niobium nitride (space group Fm-3m, no. 225) (in biaxial tension in (110), equal strains in the plane, free along its normal) was studied in DFT (r2SCAN) (remark: in r2SCAN the structure is unstable, or nearly so, even before it's strained), where its distance between the Nb-N neighbours that the load stretches most (at 30% biaxial strain) equals 2.867 Å and its distance between the Nb-N neighbours that the load stretches most (at 32% biaxial strain) equals 2.911 Å.